Within r²SCAN+rVV10, free-standing wz-ZnO(0001) (bulk space group P6_3mc, thickness of 4 cation layers) (2×2 cell, with 2 × (F⁻ added on the positive face and H⁺ added on the negative face) per 36 Å² cell) (remark: the same calculation in HSE06 missed its lab check; sensitive to the arrangement of H; the k-mesh can miss a band edge) is found to have an ionization energy (IE) from the bulk VBM at the face with positive polarization charge of 6.83 eV and an ionization energy from the bulk VBM at the negative polar surface of 4.96 eV. Within rev-vdW-DF2, the elementary step NHN* + * → N2* + H* on Mo(110) is found to have a N–H distance in the transition state, breaking bond of 1.43 angstrom, an imaginary frequency of the transition state (magnitude, rigid slab) of 1277 cm^-1, a net charge on the adsorbate at the saddle point (Bader partitioning) of -1.39 e and a ZPVE correction to the forward barrier height of -0.19 eV. An N atom (bonded to 1 H at 1.02 Å and 3 Ga at 1.92 to 1.94 Å; 0.9 Å into the GaN from the interface at the N face (000-1) of GaN) in a stack of Si3N4/GaN structure with polar interfaces was studied in r²SCAN ΔSCF on HSE06 geometries (remark: atoms' shifts narrowly missed their lab check; one small model of the interface), where its N 1s binding energy shift relative to the average inside the GaN layer equals 0.84 eV. an O vacancy near the interface of SiO2 on the polar faces of GaN (1.2 Å into the amorphous SiO2 from interface 1, the Ga face, (0001), of GaN against SiO2, at a site bonded to 1 Ga + 1 Si) was studied in DFT-r2SCAN (remark: one site in one model; a metastable level in HSE06; the same calculation in HSE06 missed its lab check), where its defect transition level (+2/+1) above EV of GaN equals 1.93 eV and its defect transition level (+1/0) above EV of GaN equals 1.41 eV. Within LAK on r²SCAN geometries, an O atom (bonded to 4 In; 3.29 Å from the defect) at an O vacancy (charge 0; the missing O was bonded to 3 In and 1 Ga; nearest metals Ga at 1.5 Å, In at 1.8 Å, In at 2.3 Å, In at 2.8 Å and In at 3.8 Å) in amorphous oxide with a metal composition of In:Ga:Zn = 4:1:1 (remark: such values missed their lab check; a learned potential made the glass) is found to have a C_Q (e²qQ/h) of ¹⁷O of -2.04 MHz. Interstitial Zn in HfSiO4 (space group I41/amd) (with the pure elements as reservoirs) was studied in DFT-HSE06 (remark: a lower state may be missing; not checked against measurements), where its defect formation energy E^f for a mid-gap Fermi level equals 3.31 eV, its energetically most favorable charge state, Fermi level halfway between VBM and CBM equals 2 e, its formation energy in the +2 charge state with the Fermi level at the valence band maximum equals -3.91 eV, its formation energy in the 0 charge state with the Fermi level at the valence band maximum equals 6.40 eV and its formation energy in the -2 charge state with the Fermi level at the valence band maximum equals 18.51 eV. An In atom (bonded to 6 O; 3.81 Å from the defect) at an O vacancy (charge +2; the missing O was bonded to 2 Ga and 1 Zn; nearest metals Ga at 1.8 Å, Zn at 2.0 Å, Ga at 2.7 Å, Zn at 3.0 Å and Zn at 3.5 Å) in amorphous oxide with a metal composition of In:Ga:Zn = 1:3:6 was studied in HSE06 on r²SCAN geometries (remark: such values missed their lab check, which had only other elements; a learned potential made the glass; includes a lasting rearrangement of the glass), where its QCC C_Q for In-115 equals -196 MHz. Within r²SCAN+rVV10, the reaction Si-H + H2O → Si-OH + H2 of one molecule with one Si-H bond in silicon-rich amorphous SiN:H containing 13 at.% hydrogen (modeled as Si52N56H16) (at one 1.49 Å bond picked as typical, with the attacked Si bonded to 1 H, 1 N and 2 Si, and the leaving H to 1 Si) (remark: the glass is a bond-switching model) is found to have a ZPE correction to the energy of the unreacted molecule next to the bond (relative to the free gas and bare glass) of 0.08 eV, a transition-state ΔZPE with respect to the free molecule and the bare glass of 0.00 eV and a zero-point energy correction to the energy of reaction (from the gas-phase molecule and the empty glass, with the by-product released as free gas) of -0.12 eV. an α-PbO2-type TiO2 supercell of 16 formula units with 1 Ti replaced by Al and another 1 by Sb (lowest arrangement found, stress-free, space group P1) was studied in r²SCAN+rVV10 (remark: not checked against measurements; the α-PbO2-type cell's phonons weren't tested), where its smallest of the lattice parameters a, b and c equals 4.529 angstrom, its middle lattice parameter equals 4.894 angstrom, its largest of the lattice constants a, b and c equals 5.490 angstrom, its formula-unit volume equals 30.43 Å3 and its largest atomic shift from an ideal position equals 0.13 angstrom. the gas-phase dissociative electron attachment e⁻ + MoOS2 → MoS2 + O⁻ was studied in PBE0-D3(BJ)//ωB97X-D3(BJ) (remark: not checked against measurements), where its minimum energy thermochemically required for the reaction at 0 K equals 4.27 eV. Within DFT-PBEsol, a single Ir adatom at a B step (with a triangular microfacet) of Ir(111) (remark: the same calculation in r2SCAN+rVV10 missed its lab check on metal adatoms) is found to have an adatom binding energy at the foot of the step, relative to the free atom (negative if bound) of -7.442 eV. the reaction in which HF cleaves the B–O bond of the borosilicate glass model fragment BF2-OSi(OH)3 in an aqueous medium (3 further explicit waters, etchant at 1 mol/L, associative path) was studied in r²SCAN-D4/SMD//B3LYP-D4 (remark: this method missed its lab check; no saddle was found, so a constrained structure stands in for it), where its G_rel of transition state 2 (H transfer and B–O bond rupture, 25 °C, zero at the isolated reactants) equals 37.4 kJ mol⁻¹. Within LDA on rescaled PBEsol geometries, the (132) surface of Al3Sc (L12 structure, unreconstructed, vicinal to (111), lowest-energy edge termination in PBEsol at midway chemical potentials, whose least coordinated atom is Sc with 6 neighbours, with 0.33 more Sc atoms per period than the crystal and its terraces would have) (remark: not checked against measurements) is found to have a surface energy (chemical potentials midway between the pure elements' limits) of 1.74 J/m². Within r²SCAN on PBEsol geometries, randomly distributed substitutional Al on Ta sites in TaC (space group Fm-3m, no. 225) (5.8 per 100 lattice sites, or 12% of the Ta sites) is found to have an approximate percentage of the projected density of states at EF on Ta atoms of 82 %, an approximate percentage of the projected density of states at EF on C atoms of 18 % and an approximate percentage of the projected density of states at EF on Al atoms of 1 %. the gas-phase dissociative ionization e⁻ + SiF3(SMe) → SiF3⁺ + SMe + 2 e⁻ was studied in CCSD(T)//ωB97X-D3(BJ) (remark: not checked against measurements), where its minimum energy thermochemically required for the reaction at 0 K equals 13.10 eV. Within one-shot HSE06 on r²SCAN+rVV10 orbitals and geometries, a Pca2_1 ZrO2 (100) slab in vacuum (6 cation layers) (polar axis c, with 1 × (O replaced by 2 F) on each face per 26 Å² cell) (remark: not checked against measurements) is found to have a surface energy (mean of both faces, relative to the crystal and free HF and H2O at 0 K) of -0.12 J/m², an E_form referenced to monoclinic P21/c bulk and free molecular HF and H2O at 0 K of 29.6 meV per cation, a polymorph energy of the bulk from which the slab was cut, measured from the monoclinic (P21/c) bulk of 62.4 meV per cation, a reaction energy relative to the bare film per O replaced by 2 F, consuming HF and releasing H2O (negative if favorable) of -2.401 eV and a change in ionization potential relative to the bare film (from the bulk VBM, averaged over both surfaces) of 0.40 eV.